| Compound | Symmetry | Functional | Remark | Enthalpy of mixing ΔH_mix from the Pmn21 end members Ag2CdSiS4 and Ag2CdSiSe4 [meV atom⁻¹] |
|---|---|---|---|---|
| Ag4Cd2Si2SeS7 | Pm | AM05 | doubtful: it includes the strain energy of another functional's geometry | 3.566 |